Simulation summary

formula	space group	case	method	remark	result
tetragonal W₂Ru₂GeSi₇	P4mm	-	DFT (r2SCAN)	-	electronic DOS in a window of about ±0.4 eV centered on the Fermi energy 0.360 states/eV per atom; spin polarization near E_F -17.08 %; highest spin magnetic moment among all atomic sites 0.164 μ_B
rhombohedral TiNb₅N₆	R32	-	hybrid DFT (HSE06)	-	electronic DOS in a window of about ±0.4 eV centered on the Fermi energy 0.288 states/eV per atom
monoclinic La₃Y₂LuSb₃Bi₃	Cm	-	DFT (PBEsol)	-	electronic DOS in a window of about ±0.4 eV centered on the Fermi energy 0.194 states/eV per atom
monoclinic Nb₂WCN₂	Pm	-	r2SCAN+SOC	-	electronic DOS in a window of about ±0.4 eV centered on the Fermi energy 0.162 states/eV per atom
orthorhombic Ta₃NbNi₂	Amm2	-	DFT (PBEsol)	-	electronic DOS in a window of about ±0.4 eV centered on the Fermi energy 0.862 states/eV per atom; modulus of rigidity (Hill average) 66.96 GPa; E_Hill 181.8 GPa; highest Γ-point phonon frequency of the simulation cell 238.9 cm^-1; E_mix (ref. Ta₂Ni and Nb₂Ni, both Fmmm) -0.542 meV atom⁻¹; Hill-averaged Poisson ratio 0.357
monoclinic InAl₂N₂P	Cm	-	DFT (LDA)	-	electronic DOS in a window of about ±0.4 eV centered on the Fermi energy 0.073 states/eV per atom
MgCdCu4O6	Pmm2	-	hybrid DFT (HSE06)	-	electronic DOS in a window of about ±0.4 eV centered on the Fermi energy 0.221 states/eV per atom
cubic YSc₃S₄	Pm3̄m	-	revTPSS	-	electronic DOS in a window of about ±0.4 eV centered on the Fermi energy 0.508 states/eV per atom; E_mix (ref. ScS and YS, both Fm3̄m) 32.15 meV atom⁻¹
MnW2Co3Pt3Ni3	P-1	-	DFT (r2SCAN)	-	electronic DOS in a window of about ±0.4 eV centered on the Fermi energy 0.770 states/eV per atom; spin polarization near E_F 5.90 %; highest Γ-point phonon frequency of the simulation cell 268.8 cm^-1; highest spin magnetic moment among all atomic sites 3.955 μ_B; E_mix (ref. MnCoPtNi and WCoPtNi, both Pmmm) -52.48 meV atom⁻¹
cubic FeGa₂	Fm3̄m	-	DFT (r2SCAN)	not the ground state; doubtful	electronic DOS in a window of about ±0.4 eV centered on the Fermi energy 0.956 states/eV per atom; modulus of rigidity (Hill average) 45.18 GPa; E_Hill 121.3 GPa; highest Γ-point phonon frequency of the simulation cell 264.9 cm^-1; Hill-averaged Poisson ratio 0.342; longitudinal sound velocity v_l (polycrystalline) 5.089 km/s
trigonal Pb₂Be₄S₃Se₃	P3m1	-	hybrid DFT (HSE06)	-	electronic DOS in a window of about ±0.4 eV centered on the Fermi energy 0.146 states/eV per atom
monoclinic FePtNi₁₀	C2/m	uniaxial strain ∥ [010]: -2.4%, transverse dimensions constant	hybrid DFT (HSE06)	-	electronic DOS in a window of about ±0.4 eV centered on the Fermi energy 0.212 states/eV per atom; spin polarization near E_F -2.40 %; highest spin magnetic moment among all atomic sites 3.468 μ_B; E(ε) − E(0) 5.115 meV atom⁻¹; uniaxial stress σ (positive in tension) -6.152 GPa